Computed values

[DFT (PBEsol)] C3 Nb2 Ta1 (Immm, no. 71): density of states within about 0.2 eV of the Fermi energy = 0.327 states/eV per atom
[AM05] B7 C1 Cr1 V1 (Pm, no. 6), +1.5% (001) biaxial strain: density of states within about 0.2 eV of the Fermi energy = 0.129 states/eV per atom, strain energy = 6.450 meV atom⁻¹, avg. in-plane stress (+ = tension) = 9.361 GPa
[vdW-DF-cx] Mo2 Nb2 S1 Se5 (Pm, no. 6): density of states within about 0.2 eV of the Fermi energy = 0.429 states/eV per atom
[revPBE] Si1 Te2, 2D slab: density of states within about 0.2 eV of the Fermi energy = 0.431 states/eV per atom
[RPBE] Au3 Rb5 (P3m1, no. 156): density of states within about 0.2 eV of the Fermi energy = 0.380 states/eV per atom
[DFT (PBE)] ordered W0.5Mo0.5N (P-6m2, no. 187), +2% (0001) biaxial strain: density of states within about 0.2 eV of the Fermi energy = 0.569 states/eV per atom, average Fermi velocity = 5.887 10⁵ m/s, strain energy = 15.40 meV atom⁻¹, avg. in-plane stress (+ = tension) = 11.85 GPa
[RPBE] Mg2ZnSi2 (P2/c) (remark: doubtful): density of states within about 0.2 eV of the Fermi energy = 0.175 states/eV per atom
[r2SCAN meta-GGA] ordered Si0.5Ge0.25Sn0.25 (P3m1, no. 156), +2.4% biaxial (11-20) strain at constant perpendicular cell length: density of states within about 0.2 eV of the Fermi energy = 0.176 states/eV per atom, strain energy = 13.07 meV atom⁻¹, avg. in-plane stress (+ = tension) = 3.613 GPa
[vdW-DF-C09] H2 Li2 Pd1 (I4/mmm, no. 139): density of states within about 0.2 eV of the Fermi energy = 0.084 states/eV per atom
[DFT (PBE)] Cu1 Ga1 Si1 (P4/nmm, no. 129), -4.5% (001) biaxial strain: density of states within about 0.2 eV of the Fermi energy = 0.290 states/eV per atom, avg. in-plane stress (+ = tension) = -3.391 GPa
[DFT (PBE)] Sc3 Tl1 (Pm-3m, no. 221): density of states within about 0.2 eV of the Fermi energy = 2.023 states/eV per atom, average Fermi velocity = 1.555 10⁵ m/s, arithmetic mean of the Voigt and Reuss shear moduli = 27.53 GPa, Young's modulus (Voigt–Reuss–Hill average) = 71.60 GPa, c11 = 88.73 GPa, c12 = 45.26 GPa
[rev-vdW-DF2] CrRuCl6 (R3): density of states within about 0.2 eV of the Fermi energy = 0.797 states/eV per atom, spin polarisation of the electronic states near the Fermi level = 96.66 %, highest spin moment of any atom = 2.776 μ_B
[rSCAN] C1 Hf3 N3 Ti1 (P4mm, no. 99): density of states within about 0.2 eV of the Fermi energy = 0.309 states/eV per atom
[r2SCAN meta-GGA] Co1 Pt1 Si2 (Pmc2_1, no. 26), uniaxial strain ε = -1.2% along [100]: density of states within about 0.2 eV of the Fermi energy = 0.232 states/eV per atom
[DFT (PBEsol)] Ge3 Pb1 (P6_3mc, no. 186), using the SnGe3 cell parameters: density of states within about 0.2 eV of the Fermi energy = 0.153 states/eV per atom
[DFT (PBE)] O5 Rb2 Sn2 (P4/mmm, no. 123), uniaxial strain ∥ [100]: +2.4%, transverse dimensions constant (remark: doubtful): density of states within about 0.2 eV of the Fermi energy = 0.121 states/eV per atom